We ran r²SCAN+rVV10 on C6H18MnN4Se3Sn (P-1, #2) and found that its mean Bader charge (N) is -1.17 e, its mean Bader charge (H) is 0.15 e, its mean Bader charge (Mn) is 1.35 e, its mean Bader charge (Sn) is 1.26 e, its mean Bader charge (C) is 0.33 e and its mean Bader charge (Se) is -0.87 e.
When A15 Mo3Sn (Pm-3n) is calculated with DFT-r2SCAN, the mean Bader charge (Mo) is 0.10 e and the mean Bader charge (Sn) is -0.29 e.